Calculated properties

With r2SCAN meta-GGA, we obtain for TiV6Mo2 (C2/m) a ρλ along the worst axis of 16.7 ×10⁻¹⁶ Ω m².

With r2SCAN meta-GGA, we obtain for PtW (No. 38) a ρλ along the worst axis of 22.4 ×10⁻¹⁶ Ω m².

Calculations on In₄AuPd₅ (No. 123) with r2SCAN meta-GGA yield a ρλ along the worst axis of 14.6 ×10⁻¹⁶ Ω m².

With r2SCAN meta-GGA, we obtain for In₃Pd₂NiY₃ (No. 189) a ρλ along the worst axis of 20.3 ×10⁻¹⁶ Ω m².